First-principles data

Crystal & Symmetry & Case & Method & Average DOS within approximately ±0.4 eV of the Fermi level [states/eV per atom] \\
\hline
Sr4PdZn3 & Pmm2 & neutral Sr vacancy (VSr) (next to 4 Pd, 6 Sr and 3 Zn), calculated in a cell of 32 atoms & TM & 0.695 \\